Simulation summary

InGaZnO₄ in the amorphous state, Zn atom (bonded to 5 O; 3.68 Å from the defect) at interstitial H (charge -1; as H on metal; nearest metals In at 1.9 Å, In at 2.2 Å, Ga at 2.6 Å, Ga at 2.6 Å and Zn at 2.8 Å); r2SCAN meta-GGA (remark: not checked against measurements; a learned potential made the glass; usually not the lowest form at this charge; without the cell's charged background, about 0.2 eV higher per unit of positive charge; with the core hole its sign may differ); ΔEB(Zn 1s, initial state) with respect to the pristine-film Zn average: -0.23 eV; ΔEB(Zn 1s, initial state) with respect to the same site in the defect-free cell: 0.05 eV